Crystal & Space group & System & Functional & Remark & Result \\
\hline
IrSn₂ & Fm3̄m & - & GW (G₀W₀@PBEsol) & - & density of states N(E) averaged over approximately EF ± 0.2 eV 0.457 states/eV per atom; mean magnitude of the group velocity on the Fermi surface 6.917 10⁵ m/s \\
In4Al3GaO12 & P-1 & - & GGA-PBEsol & - & E_f -2.18 eV atom⁻¹ \\
HgCN2 & P21/c & +3% biaxial strain in the (010) plane & CAM-B3LYP & - & calculated direct band gap 6.690 eV \\
wurtzite ZnTe & P63mc & +4.5% uniaxial strain along [0001] & MACE-MPA-0 (machine-learned potential) & - & E_strained − E_unstrained 13.34 meV atom⁻¹; σ (uniaxial, tension positive) 3.099 GPa \\
MnSb₂ & I4/mcm & - & PBEsol+DMFT & - & maximum dynamically screened moment of a d shell in the paramagnetic state 3.217 μ_B; maximum short-time (τ = 0) d-shell moment 3.444 μ_B \\
Fe₃GaIn₂Ir₃Ti₃ & Imm2 & - & MACE-MPA-0 (machine-learned potential) & - & E_f -0.40 eV atom⁻¹ \\
GaPdRuZr & I4̄m2 & - & HSE06 & without LO-TO splitting & highest phonon wavenumber at q = 0 (without LO–TO splitting) 223 cm^-1 \\
CaCdK₂Sb₂ & P4̄m2 & +2.4% uniaxial strain along [100] & HSE06 & without LO-TO splitting & highest phonon wavenumber at q = 0 (without LO–TO splitting) 207 cm^-1 \\